DFT results

Formula	Case	Method	Remark	Infrared band strength per cell for out-of-plane polarisation [km/mol]
α-cristobalite SiO2(101) surface with 4.9 single silanol groups per nm²	band of the O-H stretch of hydrogen-bonded OH bonded to Si (one mode per cell) at the reacting site after the step Hf-O-H* + Hf(NMe2)4 → Hf-O-Hf(NMe2)3* + HNMe2 (earlier: HfCl4 binds at O-H and loses Cl as HCl, then H2O replaces the grafted group's Cl with OH, releasing HCl (three times)), 1.6 nm² cell	r²SCAN+rVV10	not checked against measurements; the product may have lower forms	1200